First-principles data

At the DFT-LDA level, a Cl-for-S substitution (Cl_{S}) (site 3 of 3) in TiMoS3Se [P3m1] (sublattice concentration 1/12) (remark: doubtful) shows an electronic density of states near the Fermi level (within about 0.4 eV) of 0.328 states/eV per atom.

At the DFT-LDA level, a neutral Nb vacancy defect (Vac_{Nb}) in NbSiC2 [P6_3mc] (supercell size: 32 atoms) shows an electronic density of states near the Fermi level (within about 0.4 eV) of 0.284 states/eV per atom.

At the revPBE level, Mo2AsP3 [Cm] shows an electronic density of states near the Fermi level (within about 0.4 eV) of 0.326 states/eV per atom.

According to DFT (PBE), Nb2W2S5Se3 [Pm] (remark: doubtful: the average over energy may be far from the value at the Fermi level itself, and can even change the other way) has an electronic density of states near the Fermi level (within about 0.4 eV) of 0.361 states/eV per atom.